Calculations on a neutral P-on-Ga antisite (site 4 of 7) in Ga7P3Sb4 in Cm (42-atom cell) with r²SCAN yield a mean outward shift of the defect site's first shell of neighbours of 0.029 Å and a largest shift of a host atom of 0.182 Å.
With SCAN, we obtain for the (110) surface of Li2O in Fm-3m (4.9 Å film) (remark: doubtful: it includes the strain energy of another functional's geometry) a surface energy of 1.15 J/m2.
With PET-OMat-S (machine-learned potential), we obtain for monoclinic Ag4Hg2SeSI4 in Cm a volume of 33.8 Å³/atom.
Calculations on monoclinic aluminum gallium sulfide (Al5GaS6) in Cm with HSE06+D3(BJ) yield a computed band gap of 2.34 eV.
Calculations on monoclinic palladium platinum nickel silicide (PdPtNi2Si4) in Pm with optB86b-vdW (remark: doubtful: it includes the strain energy of another functional's geometry) yield a formation energy of -0.53 eV/atom.
Calculations on zeta-V4C3 with HSE06 yield a computed band gap of 0.00 eV.
Calculations on a neutral missing oxygen atom (v_{O}) in orthorhombic LaAuOS in Cmme (32 atoms per supercell) with HSE06 yield a computed widest gap near the Fermi level of 0.690 eV, a computed gap between filled and empty levels of 0.000 eV and a largest spin moment on one atom of 0.043 μB.
With MACE-MPA-0 (machine-learned potential), we obtain for triclinic ZrSn3S5BrTe2 in P1 (intermediate pair configuration) an interaction energy of the pair (negative for attraction) of -0.124 eV.
Calculations on neutral interstitial oxygen (O_{i}) in orthorhombic Ti5NbAl6 intermetallic in Immm (36 atoms per supercell) with PBEsol yield a density of states within about 0.4 eV of the Fermi level of 0.741 states/eV per atom.
Calculations on TiFeH in Pmma with PBEsol+DMFT yield a largest lasting moment of a d shell in the paramagnet of 0.315 μB, a largest instantaneous moment of a d shell of 1.712 μB and a mass enhancement of the quasiparticles of 1.424.
With HSE06, we obtain for Ge substituting for Si (8-fold site) in Nb5Si4 in P63/mcm (1 in 16) a density of states within about 0.4 eV of the Fermi level of 0.420 states/eV per atom.
With r2SCAN+D4, we obtain for an ultrathin sheet of rhombohedral LaH2Cl in R-3m (3-layer) a hole mass (harmonic mean over directions) of 0.347 m_e.